Computed values

* Zr4V3WFe4 in #38: r2SCAN meta-GGA field gradient Vzz (W) -19.5 ×10²¹ V/m², field gradient's asymmetry (W) 0.60
* Y2MgCu2 in #15: r2SCAN meta-GGA field gradient Vzz (Cu) 3.42 ×10²¹ V/m², field gradient's asymmetry (Cu) 0.44, quadrupole coupling size (Cu) 18.2 MHz, highest NQR line (Cu) 9.38 MHz